Calculated properties

1. amorphous InGaZnO4 generated with a cooling rate of 3 K/ps, O atom (bonded to 2 In and 2 Zn; 2.86 Å from the defect) at an O vacancy holding one H (charge -1; as H on metal; the missing O was bonded to 2 In, 1 Ga and 1 Zn; nearest metals In at 1.3 Å, In at 2.1 Å, Ga at 2.3 Å, Zn at 2.7 Å and Ga at 3.4 Å): LAK on r²SCAN geometries (remark: such values missed their lab check; a learned potential made the glass; metals trap two of the electrons, and in HSE06 such forms are almost never as stable as charge +1) ¹⁷O NMR quadrupolar coupling parameter C_Q 2.86 MHz
2. wurtzite ZnO(0001) with a bridging hydroxyl coverage of 5.6 OH/nm², reaction O-H* + MoO2Cl2 → O-MoO2Cl* + HCl (first ligand exchange), 1.08 nm² cell: ωB97M-V//r²SCAN+rVV10 (remark: not checked against measurements; the polar slab has an unscreened field) energy of reaction between isolated reactants and isolated products -1.52 eV, energy of the separated products relative to the separated reactants, at the best site found -1.97 eV, reaction energy ΔE, separated reactants → adsorbed products (before desorption) -1.81 eV, energy cost of desorbing the gaseous product from the surface 0.29 eV
3. Ta3N5 [Cmcm], Si on N's site, on the 8f site with 4 Ta neighbours at a mean 2.12 Å: r²SCAN (remark: this charge state isn't settled) minimum Si–N interatomic distance in charge state +7 1.76 Å, displacement of Si from the lattice site in charge state +7 2.20 Å, minimum Si–N interatomic distance in charge state +5 1.70 Å, displacement of Si from the lattice site in charge state +5 2.83 Å, minimum Si–N interatomic distance in charge state +3 1.71 Å, displacement of Si from the lattice site in charge state +3 2.14 Å
4. Cl-terminated Si(100)-(2×1) (one Cl per dimer atom), etch step (*Si)2(*SiCl)Si• + NF3(g) → (*Si)2(*SiCl)SiF + NF2(g) (the dangling bond taking F from NF3), 1.18 nm² cell: r²SCAN+rVV10 vibrational zero-point correction to ΔE‡ with respect to the pre-reaction adsorption complex -0.03 eV, zero-point energy correction to the TS energy with respect to the isolated reactants -0.02 eV, zero-point energy correction to the adsorption energy prior to reaction 0.01 eV, ΔE_ZPE (separated reactants → separated products) -0.03 eV
5. amorphous phase of In-Ga-Zn-O with 3:2:1 cation stoichiometry, Zn atom (bonded to 4 O at 1.94 to 2.13 Å), defect-free, quenched sample 1: HSE06 on r²SCAN geometries (remark: such values missed their lab check; a learned potential made the glass) ⁶⁷Zn quadrupole coupling C_Q (eQV_zz/h) 27.0 MHz
6. gas-phase fragmentation of VO2F⁺ to F⁺ and neutral VO2: ωB97M-V//ωB97X-D3(BJ) (remark: not checked against measurements; the double hybrid and the other functionals disagree) D(0 K) 11.56 eV
7. hydroxylated monoclinic ZrO2(-111) facet bearing 4.5 bridging OH groups per square nanometer, reaction [C6H5N]H* + HfCl4 → [C6H5N]HfCl3* + HCl at a full inhibitor layer of aniline (bound by aniline + OH* → C6H6N* + H2O; 2.3 per nm²), 1.33 nm² cell: r²SCAN+rVV10 (remark: not checked against measurements; a higher saddle may lie on the way; from a constrained structure, not a true saddle; the true top may be higher) transition-state energy relative to the separated reactants -0.47 eV, Ea from the adsorbed state 1.11 eV
8. Y-substituted wurtzite AlN (33.3% cation-site substitution), (0001) film at +1% biaxial strain, one quasi-random Al32Y16N48 cell: r²SCAN (remark: not checked against measurements) κ⊥ (static, perpendicular to c, fixed strain) 10.57, ε33^S (static) 14.45